Computed values

r²SCAN+rVV10 gives the reaction Ru(dmbd)(CO)3 → Ru(CO)3* + dmbd* (Ru(dmbd)(CO)3 = tricarbonyl(2,3-dimethylbutadiene)ruthenium) at a full inhibitor layer of trimethoxy(propyl)silane (bound by Si(nPr)(OMe)3 → SiC5H13O2* + CH3O*; 1.7 per nm²), less one molecule per cell, on clean (100)-oriented TiN surface (1.78 nm² cell) (remark: an unconfirmed saddle) a q$_{Bader}$ of the reacting Ti atom at the transition state of 1.85 e, a q$_{Bader}$ of the reacting N atom at the transition state of -1.75 e and a q$_{Bader}$ of the reacting Ru atom at the transition state of 0.61 e.